## amorphous OsSi, melt-quenched
GGA-PBEsol results
remark: not fully relaxed; a learned potential made the glass
mass density (ρ_m): 12.8 g/cm^3
volume change from the Pm-3m crystal with as many atoms (uncertain by 0.5 points or more): 11.5 %

## P42/nmc ZrO2 containing 3.12 cation% Gd, 3.12 cation% Ga and compensating vacancies on 1.56% of O sites, stress-free, Zr30GdGaO63 SQS supercell, one configuration
r2SCAN+rVV10 results
density (ρ): 6.130 g/cm^3
effective frequency of the polar phonons: 226 1/cm